{"compound": "baddeleyite-type HfO2", "system": "nitrogen interstitial (N(i)), total magnetization (μB): 0 for q = +3, 1 for q = +2", "method": "HSE06", "remark": "the host also self-traps holes; such barriers missed their lab check, and real ones can be far lower", "classical hole-capture energy barrier from the crossing of the configuration-coordinate curves, initial charge +2 [eV]": 0.03, "Marcus barrier for valence-band hole capture by the +2 charge state [eV]": 0.03}